First-principles data

With r²SCAN, we obtain for La3Mg7Ir4 (C2/m) a ρ_calc of 7.46 g cm⁻³, a formation energy ΔEcp relative to the most competing phases of 35 meV per atom, a cohesive energy Ec of 4.23 eV per atom and an electronic density of states at the Fermi level N(EF) of 0.39 per eV per atom. Calculations on NaCu3Te2 (R-3m) with r²SCAN yield a ρ_calc of 6.29 g cm⁻³, a formation energy ΔEcp relative to the most competing phases of 59 meV per atom and a cohesive energy Ec of 3.17 eV per atom. Calculations on Zn3BeSe4 (P-43m) with r²SCAN yield a ρ_calc of 5.09 g cm⁻³, a formation energy ΔEcp relative to the most competing phases of 17 meV per atom and a cohesive energy Ec of 3.15 eV per atom. Calculations on copper(II) orthophosphate (Cu3(PO4)2) (P-1) with r²SCAN+U yield a ρ_calc of 4.48 g cm⁻³. With r²SCAN+rVV10, we obtain for Li3YBi2 (P-3m1) a ρ_calc of 6.52 g cm⁻³, a formation energy ΔEcp relative to the most competing phases of -17 meV per atom, a cohesive energy Ec of 3.19 eV per atom and an electronic density of states at the Fermi level N(EF) of 0.02 per eV per atom. Calculations on kravtsovite (PdAg2S) with HSE yield a ρ_calc of 8.37 g cm⁻³ and a formation energy ΔEcp relative to the most competing phases of 27 meV per atom. With r²SCAN, we obtain for Sc2HfN (P63/mmc) a ρ_calc of 6.73 g cm⁻³, a formation energy ΔEcp relative to the most competing phases of 93 meV per atom, a cohesive energy Ec of 5.82 eV per atom and an electronic density of states at the Fermi level N(EF) of 0.75 per eV per atom. With r²SCAN, we obtain for Hf3Ti7Ga3Sb3 (P-62m) a ρ_calc of 8.17 g cm⁻³, a formation energy ΔEcp relative to the most competing phases of 45 meV per atom, a cohesive energy Ec of 4.81 eV per atom and an electronic density of states at the Fermi level N(EF) of 0.52 per eV per atom.